First-principles data

Calculations on PtGa26As27 [F-43m] with DFT (r2SCAN) yield a magnetization M of 0.00 Bohr magnetons per atom.